When a Fe-for-Al substitution in alpha-Al<sub>2</sub>O<sub>3</sub> [R-3c, No. 167] (charge +1, spin 1, about C1 symmetry, nucleus: Fe with 6 O at 1.84 to 1.92 Å, part of the defect and with the most spin) is calculated with hybrid DFT (HSE06) (remark: transition-metal guests' couplings missed their lab check; the orbital term is left out, and may be large), the ⁵⁷Fe hyperfine coupling constant A<sub>1</sub> (principal values A<sub>1</sub>, A<sub>2</sub>, A<sub>3</sub> in order of increasing magnitude) is 11.2 MHz, the ⁵⁷Fe hyperfine coupling constant A<sub>2</sub> (principal values A<sub>1</sub>, A<sub>2</sub>, A<sub>3</sub> in order of magnitude) is -26.4 MHz, the largest-magnitude principal component of A(⁵⁷Fe) is -28.2 MHz and the core-polarization contribution to the ⁵⁷Fe isotropic hyperfine coupling constant is -34.0 MHz.